Calculated properties

r²SCAN predicts that the (11-20) surface of PdTeSe (P3m1) (3.9 Å film) has an average distance from each atom to its closest neighbor of 2.512 Å, an extent of the slab's atomic coordinates along the surface normal of 2.531 Å and a min. internuclear distance of 2.503 Å.
PBE gives a two-dimensional (2D) nanosheet of AlBP2 an IP of 5.26 eV.
Stillinger-Weber (force field) predicts that monoclinic ZnCd4S4Se (Cm) has a transverse acoustic velocity vT in polycrystalline form of 2.786 km s⁻¹ and a Debye temperature from elastic constants of 317.7 K.
r²SCAN gives P substituting for O (PO) (site 3 of 3) in monoclinic TiSi2O6 (C2) (16.7% P-doped) a net spin magnetisation per cell of 1 Bohr magnetons and a largest atomic spin magnetic moment of 0.372 Bohr magnetons.